HSE06 on r2SCAN geometries run on amorphous InGaZnO4, Ga atom (neighbours O at 1.81, 1.84 and 1.87 Å; nearest metal Ga at 2.87 Å; 1.84 Å from the defect) with the most spin in its sphere at an O vacancy (charge +1; the missing O was bonded to 1 In, 2 Ga and 1 Zn; nearest metals Ga at 1.8 Å, Zn at 2.1 Å, In at 2.3 Å, Ga at 2.3 Å and Ga at 3.4 Å) (remark: a learned potential made the glass; it may ionize in a larger cell; this form is never the stable one in HSE06) finished: integrated s spin density within the atom's PAW sphere = 0.086 electrons, p spin population ρ_p inside the atom's PAW sphere = 0.084 electrons, on-site d spin population (PAW sphere) = 0.010 electrons
r2SCAN ΔSCF on r2SCAN+rVV10 geometries run on dried a-SiO₂ with strained, exposed Si atoms and 1.4 free OH groups per nm², C atom (in C3H5O2; bonded to 3 H and C) of reacted EtCOOH (split into C3H5O2 (on Si) and H (on O)), 0.69 nm⁻² coverage (remark: its lab check passed, but had no case like this; one small patch, and a learned potential made the glass; the surface is metastable, as it has a lower form; other products may be lower) finished: C 1s XPS peak position on a binding-energy scale zeroed at the adsorbate-free surface's vacuum level and calibrated with one measured line = 291.19 eV
r2SCAN ΔSCF on r2SCAN+rVV10 geometries run on bare Ru(0001) slab, surface Ru atom (bonded to 9 Ru, and to O of the adsorbate; level with the adsorbate-free surface's top heavy atom; one of 2 alike) beside reacted Cr(CO)6 (split into C4CrO4 (on Ru) and 2 × CO (on Ru)), 0.99 nm⁻² coverage (remark: its lab check passed, but had no case like this; other products may be lower) finished: Ru 3d5/2 binding energy (referenced to the Fermi level, calibrated to one measured line) = 279.78 eV, Ru 3d5/2 binding energy shift relative to the substrate peak = -0.22 eV, Ru 3d5/2 CLS in the initial-state approximation, relative to the substrate peak = -0.17 eV, core-hole screening contribution to the Ru 3d5/2 BE shift relative to the substrate signal = -0.05 eV